With RPBE ΔSCF on r²SCAN+rVV10 geometries, we obtain for a surface Ru atom (bonded to 6 Al and 4 Ru, and to I of the adsorbate; 0.1 Å above the adsorbate-free surface's top heavy atom; one of 2 alike) beside intact adsorbed HI on pristine RuAl (110) facet (coverage 1.00 per nm²) (remark: its lab check passed, but had no case like this; at best metastable, as a reacted form is lower) a core-level Ru 3d5/2 binding-energy shift (relative to the substrate's own line) of -0.03 eV.